Calculated properties

Formula, Space group, System, Theory, Remark, Result
ordered Sc₀.₅In₀.₅N, No. 15, "point defect Si_{N} (next to 3 In and 3 Sc), substitution level 1/16", HSEsol, doubtful, net spin moment of the cell 0.500 μB; largest spin moment on one atom 0.106 μB
V5Mo4Rh, P4/mmm, "(101) surface, 5.9 Å film", HSE, -, work function 3.6 eV
indium(I) selenide (0001), No. 164, 11.1-Å-thick slab, GGA-PBEsol, -, work function 3.8 eV
CuFe₂S₃, No. 62, "point defect Cl_{S} (next to 2 Cu and 2 Fe), substitution level 1/12", MS1, "doubtful: the run may have ended in a false, metastable or unconverged electronic or spin state", density of states within about 0.4 eV of the Fermi level 0.395 states/eV per atom
Mo₄Al₃, No. 139, "point defect W_{Mo} (next to 6 Al and 8 Mo), substitution level 1/20", MACE-MPA-0 (machine-learned potential), -, substitution energy 0.3 eV
Ag₅CuAl₄, No. 6, "point defect Mg_{Ag} (site 4 of 5), substitution level 1/20", PET-OMat-S (machine-learned potential), -, substitution energy 0.0 eV
Hf6Zn5CoN2, Cm, close pair, r²SCAN, "doubtful: the average over energy may be far from the value at the Fermi level itself, and can even change the other way", density of states within about 0.4 eV of the Fermi level 0.546 states/eV per atom
NbCr7, C2/m, -, HSEsol, -, density of states within about 0.4 eV of the Fermi level 0.421 states/eV per atom
NaMg₂InSe₄ (100), No. 121, 12.5-Å-thick slab, r2SCAN+D3(BJ), -, electron affinity 4.0 eV
ZnHfN₂ (112̄0), No. 166, 5.0-Å-thick slab, r²SCAN, -, surface energy 1.7 J/m2
Hf₃TiIn, No. 63, -, HSE, doubtful: it includes the strain energy of another functional's geometry, formation energy -0.1 eV/atom
Mn₄GaC₂As (112̄0), No. 187, 5.8-Å-thick slab, LDA, -, density of states within about 0.2 eV of the Fermi level 0.777 states/eV per atom; spin polarisation near the Fermi level -34.05 %; largest spin moment on one atom 2.356 μB
ScVSb, No. 62, -, MACE-MPA-0 (machine-learned potential), -, lowest optical phonon at the zone centre (negative if imaginary) 70.39 cm⁻¹
MgIrCoAl (110), No. 216, 8.4-Å-thick slab, GGA-PBEsol, -, work function 4.3 eV
Sc8ZrN6, R-3, "neutral Zr-on-Sc antisite (3-fold site), 30-atom cell", GGA-PBEsol, -, density of states within about 0.4 eV of the Fermi level 0.366 states/eV per atom
Sr₂GeNAs, No. 11, -, GGA-PBEsol, -, volume 23 Å³/atom
NbW₃S₇Se, No. 8, "point defect Cl_{S} (site 4 of 7), substitution level 1/14", r²SCAN, doubtful: it includes the strain energy of another functional's geometry, substitution energy -0.4 eV
TaFeGe, P-62m, "Al substituting for Ge (next to 6 Fe and 3 Ta), 11.1% Al", r²SCAN, "doubtful: the cells may be in different spin or electronic states, so their differences needn't come from the stated change", lattice constant a 6.582 Å; lattice constant c 3.417 Å; mean distance from the doped site to its 9 nearest neighbours 2.503 Å; change in volume per atom 2.826 %
Hf₂ZrTaSe₈, No. 6, -, vdW-DF2, doubtful: it includes the strain energy of another functional's geometry, formation energy -1.1 eV/atom
CaAgZnSi2, I-4m2, "Cd substituting for Ag, 1 in 5", GGA-PBEsol, -, density of states within about 0.4 eV of the Fermi level 0.187 states/eV per atom
Ag₃Cu, No. 129, "point defect Zn_{Ag} (site 3 of 3), substitution level 1/24", optPBE-vdW, -, density of states within about 0.4 eV of the Fermi level 0.294 states/eV per atom
ZrCuGe, Pnma, "(001) surface, 3.7 Å film", HISS, -, theoretical band gap 0.0 eV
Ta₂MoAlN₂, No. 129, "point defect Vac_{Al} (q = 0), 48-atom supercell, elemental reference states", PET-OMat-S (machine-learned potential), -, formation energy -0.2 eV
HfSTe, -, "point defect Ti_{Hf} (12-fold site) in a sheet, substitution level 1/12", r2SCAN+D3(BJ)-ATM, -, theoretical gap between filled and empty levels 0.000 eV
Au₂Cu (001), No. 139, 11.4-Å-thick slab, GGA-PBEsol, doubtful, work function 5.1 eV
TiCoPtAl, No. 160, "point defect Au_{Pt}, substitution level 1/8", LDA, doubtful, net spin moment of the cell 0.017 μB; largest spin moment on one atom 0.975 μB
Mn5Si3-type Zr₅Si₃, -, "point defect Cd_{Si}, substitution level 1/12", r²SCAN, -, substitution energy 2.5 eV
ordered AgTe₀.₅S₁.₅, No. 9, "point defect Mn_{Ag} (site 1 of 2), substitution level 1/12", r2SCAN+rVV10, -, theoretical widest gap near the Fermi level 0.218 eV; theoretical gap between filled and empty levels 0.106 eV
Y₉Al₃S₂O, No. 164, -, GGA-PBEsol, -, volume 24 Å³/atom
V4Ru4Ni5, I4/m, "(101) surface, 10.4 Å film", HSE, -, work function 4.2 eV
PtCu₄, No. 87, -, optB88-vdW, -, density of states within about 0.2 eV of the Fermi level 0.314 states/eV per atom
Y₂AgZn₄Al₃, No. 21, "point defect Mg_{Zn} (site 2 of 3), substitution level 1/12", BEEF-vdW, doubtful, density of states within about 0.4 eV of the Fermi level 0.403 states/eV per atom